compound & symmetry & case & measured & method & remark & result \\
\hline
Fe$_7$O$_{12}$ & Im-3 & - & - & DFT (r2SCAN) & - & maximum local magnetic moment 3.69 μ_B; magnetic polarization J 0.00 T; magnetic energy difference ΔE = E$_{other}$ − E$_{FM}$ (lowest-energy other order) -228 meV per magnetic atom \\
Ca2BiSbO6 & P21/c & - & - & DFT (r2SCAN) & - & density 6.17 g/cm3; energy above the lowest-energy combination of other phases 27 meV per atom; energy of cohesion 4.83 eV/atom \\
ordered HgGa$_2$Ge$_{0.5}$Si$_{0.5}$P$_4$(010) slab & Pm & - & - & DFT (r2SCAN) & - & specific surface energy 0.67 J m-2 \\
AgScTe2 & C2/m & - & - & strained cells' stresses (r2SCAN) & - & P-wave modulus (AMSET input) 66 GPa \\
DyS$_2$ (dysprosium disulfide) & P2$_1$/c & (10-2) surface & - & r2SCAN+rVV10 & - & specific surface energy 0.89 J m-2 \\
ordered Mg$_{0.25}$Cd$_{0.75}$Au & Im-3m & - & - & DFT (r2SCAN) & - & density 12.82 g/cm3; energy above the lowest-energy combination of other phases 24 meV per atom; density of states at the Fermi energy 0.25 per eV per atom \\
Al$_2$H$_3$F$_3$ & P1 & - & - & DD-r2SCANH & - & calculated band gap 8.39 eV \\
LiVWS$_4$ & Pmma & - & - & hybrid DFT (HSE06) & - & calculated band gap 1.19 eV \\
YGaTe2 & R-3m & - & - & HSE06+D3 & - & atomic volume 29.1 Å³/atom \\
Mn$_8$InSn$_3$S$_{16}$ & Pmmm & double counting: fixed, bands: r2scan, kelvin: 600 & - & r2SCAN+DMFT at 600 K with a fixed double counting, paramagnetic, with an assumed rate for phonons & - & dc resistivity ρ at T = 600 K (DMFT) 768 μΩ-cm; S(600 K) from paramagnetic DMFT 41 μV K⁻¹ \\
HgSe$_4$ & P3$_1$21 & temperature: 600, bands: hse06, carriers: electrons, doping: 19 & - & perturbation theory (r2SCAN) & - & electronic dielectric constant supplied to AMSET 11.1 \\
Hf$_4$TiSn$_3$O$_{16}$ & Immm & - & - & DFT (r2SCAN) & - & modulus of elasticity in shear 105 GPa; Young's modulus 271 GPa \\
InSb & Pbam & (001) surface & - & r2SCAN+rVV10 & - & specific surface energy 0.50 J m-2 \\
Na$_3$Cu$_2$AuO$_6$ & C2/m & temperature: 300 & - & r2SCAN+U & - & c-axis lattice thermal conductivity at 300 K from the Boltzmann transport equation with r2SCAN+U 5.15 W/(m K) \\
Rb4O & I4/mmm & - & - & r2SCAN, for the best-conducting or the mean polarisation & - & ħω_p of the lowest plasmon (most conductive polarisation or polarisation average) 2.40 eV \\
Pt$_2$TeSe$_2$ & R-3m & spin-orbit: if heavy & - & the Boltzmann equation for a metal (r2SCAN, scaled by Ziman's formula, with PBEsol's spin-orbit correction) & - & phonon-limited resistivity at 77 K from the Ziman formula (r2SCAN, including any spin-orbit correction) 10.01 μΩ-cm \\
CaGeN$_2$ & Pca2$_1$ & - & - & DFT (r2SCAN) & - & formation energy from the elements -0.80 eV/atom \\
ScCuSi2As4 & I-4 & - & - & DFT (r2SCAN) & - & formation energy from the elements -0.32 eV/atom \\
GdTiMoO$_6$ & Pna2$_1$ & - & - & derived from displacements and Berry phases for the dielectric response (r2SCAN+U) & - & mean polar phonon frequency 150 cm-1 \\
CsBi$_3$Ge$_2$As$_6$O$_{24}$ & P-3 & - & - & DFT (r2SCAN) & - & formation energy from the elements -1.50 eV/atom \\
Li2BeSiO4 & I-4 & (101) surface & - & DFT (r2SCAN) & may be polar & specific surface energy 1.46 J m-2 \\
Zr$_6$InSb(221) slab & Pm-3 & - & - & DFT (r2SCAN) & - & specific surface energy 1.56 J m-2 \\
BeS (beryllium sulfide) & P6$_3$mc & - & BeS (F-43m): formation enthalpy -56.1 kcal/mol (298 K) & DFT (r2SCAN) & - & formation energy from the elements -1.22 eV/atom \\
Cd$_5$GeAs$_2$S$_4$ & P-4m2 & - & - & DFT (r2SCAN) & - & formation energy from the elements -0.56 eV/atom \\